r2SCAN gives BaSrAg2Zn2 (space group P-3m1) a ρph(300 K) in the ab plane of 16.83 μΩ cm, a c-axis resistivity due to electron-phonon scattering at room temperature of 49.52 μΩ cm, a λep of 0.385 and a mean free path of electrons at room temperature of 9.494 nm.
r2SCAN predicts that CaAgCu (space group P4/nmm) (on the lattice of CaMgCu) has a ρph(300 K) in the ab plane of 8.323 μΩ cm, a c-axis resistivity due to electron-phonon scattering at room temperature of 27.98 μΩ cm, a λep of 0.176 and a mean free path of electrons at room temperature of 19.02 nm.
PBEsol gives Sn3Mg (space group I4/mmm) a ρph(300 K) in the ab plane of 20.06 μΩ cm, a c-axis resistivity due to electron-phonon scattering at room temperature of 16.70 μΩ cm, a λep of 1.286 and a mean free path of electrons at room temperature of 4.780 nm.
As measured, unstrained Pd (Fm-3m) has a resistivity of 11 μΩ cm (bulk value) and a resistivity of 10.5 μΩ cm (electrical conductivity). PBEsol gives face-centered cubic Pd (-0.8% [111] uniaxial strain) a ρph(300 K) in the ab plane of 7.971 μΩ cm, a c-axis resistivity due to electron-phonon scattering at room temperature of 7.655 μΩ cm, a λep of 0.333 and a mean free path of electrons at room temperature of 7.728 nm.
r2SCAN gives ZrHf3C2N2 (space group P-6m2) a ρph(300 K) in the ab plane of 41.83 μΩ cm, a c-axis resistivity due to electron-phonon scattering at room temperature of 24.02 μΩ cm, a λep of 0.507 and a mean free path of electrons at room temperature of 5.994 nm.
PBEsol gives Al3CuIr2Y3 (space group P-62m) (at the lattice parameters of Y3Ni2CuAl3) a ρph(300 K) in the ab plane of 48.27 μΩ cm, a c-axis resistivity due to electron-phonon scattering at room temperature of 13.42 μΩ cm, a λep of 0.411 and a mean free path of electrons at room temperature of 6.102 nm.
r2SCAN gives Rh4YP3 (space group P4/mmm) a ρph(300 K) in the ab plane of 31.33 μΩ cm, a c-axis resistivity due to electron-phonon scattering at room temperature of 24.70 μΩ cm, a λep of 0.332 and a mean free path of electrons at room temperature of 7.472 nm.
PBEsol gives AlGaAu2Ca (space group I-4m2) (at the lattice parameters of CaZn2GaAl) a ρph(300 K) in the ab plane of 14.36 μΩ cm, a c-axis resistivity due to electron-phonon scattering at room temperature of 22.03 μΩ cm, a λep of 0.651 and a mean free path of electrons at room temperature of 6.617 nm.
r2SCAN gives Zn3AgSc3Si2 (space group P-62m) a ρph(300 K) in the ab plane of 33.33 μΩ cm, a c-axis resistivity due to electron-phonon scattering at room temperature of 15.44 μΩ cm, a λep of 0.134 and a mean free path of electrons at room temperature of 14.56 nm.
r2SCAN predicts that Sn3NiBa (space group I4mm) (at the lattice parameters of SrNiSn3) has a ρph(300 K) in the ab plane of 16.73 μΩ cm, a c-axis resistivity due to electron-phonon scattering at room temperature of 23.80 μΩ cm, a λep of 0.287 and a mean free path of electrons at room temperature of 11.51 nm.
r2SCAN predicts that AuTi4SiC2 (space group P-6m2) has a ρph(300 K) in the ab plane of 36.26 μΩ cm, a c-axis resistivity due to electron-phonon scattering at room temperature of 70.56 μΩ cm, a λep of 0.887 and a mean free path of electrons at room temperature of 5.521 nm.
When TaB2 (P6/mmm) is measured, the resistivity is 14 μΩ cm and the resistivity is 14 μΩ cm (298 K, probably sintered sample). PBEsol gives hexagonal TaB2 (remark: doubtful: two programs disagree under PBEsol) a ρph(300 K) in the ab plane of 9.599 μΩ cm, a c-axis resistivity due to electron-phonon scattering at room temperature of 9.421 μΩ cm and a λep of 0.855.